First-principles data

LAK gives CaPt3Cu2 in P6/mmm (on the lattice of BaPt3Cu2) (remark: doubtful) an electronic density of states near the Fermi level (within about 0.2 eV) of 0.521 states/eV per atom.
SevenNet-0 (machine-learned potential) predicts that hafnium zirconium nitride (Hf2Zr3N4) in P-3m1, #164 has a lowest Γ-point phonon frequency excluding acoustic modes (imaginary reported as negative) of 51.14 cm⁻¹.